Calculated properties

A two-dimensional (2D) nanosheet of Mg2SeI2 (space group R-3m) (3 layers) was studied in r²SCAN+D3(BJ), where its cleavage energy equals 0.22 J/m^2.